Computed values

Within r²SCAN+rVV10, the etch step (*N)2(*NH)SiF + FNO(g) → (*N)2SiF2 + *NH(NO) (FNO breaking the Si-N back bond (to *NH)) on (0001) surface of β-Si3N4 terminated by F (6.0 nm⁻²) and NH (6.0 nm⁻²) (supercell cross-section 1.50 nm²) is found to have a length of the new Si-F bond in the product of 1.60 Å and a length of the new N-N bond in the product of 1.40 Å.
Within r²SCAN+rVV10, the etch step (*O)3Si(OH) + HF(g) + HF(g) → (*O)2SiF(OH) + *OH + HF(g) (HF breaking the Si-O back bond, with a second HF as the proton's relay) on α-quartz SiO2(10-10) with 7.6 vicinal silanols per nm² (supercell cross-section 1.31 nm²) is found to have a length of the new Si-F bond in the product of 1.61 Å and a length of the new O-H bond in the product of 0.96 Å.
The etch step (*GeH)(*Si)2Si(OH) + HF(g) + HF(g) → (*GeH)(*Si)SiF(OH) + *SiH + HF(g) (HF breaking the Si-Si back bond, with a second HF as the proton's relay) on Si0.5Ge0.5(100), with OH on each dimer's Si and H on its Ge, on alternate sides of the row (at the Si that starts bonded to O at 1.66, Si at 2.35, Si at 2.36 and Ge at 2.47 Å, whose 2.35 Å bond breaks, 1.22 nm² cell) was studied in r²SCAN+rVV10 (remark: one random arrangement of the alloy), where its length of the new Si-F bond in the product equals 1.61 Å and its length of the new Si-H bond in the product equals 1.48 Å.